MgTiₓGe₁₋ₓO₃ (x = 0.875) (space group R3̄, no. 148), chemically disordered alloy
functional: r²SCAN
mixing energy: 5.9 meV atom⁻¹
interaction parameter Ω: 0.270 eV per shared site
density ρ: 4.03 g cm⁻³
V/V_Vegard − 1: 0.0 %